compound  symmetry  case  method  remark  isotropic component of the tin-119 hyperfine tensor [MHz]  ¹¹⁹Sn dipolar hyperfine coupling T (A∥ = a_iso + 2T) [MHz]
rutile tin dioxide  P4₂/mnm, #136  point defect Ru_Sn, charge 0, spin 1, about D2h symmetry, nucleus: Sn with 6 O at 2.05 to 2.10 Å, 3.7 Å from the atom with the most spin, mean of 4 alike  PBEsol on HSE06 geometries  the isotropic part lacks core polarization  -19.2  -2.24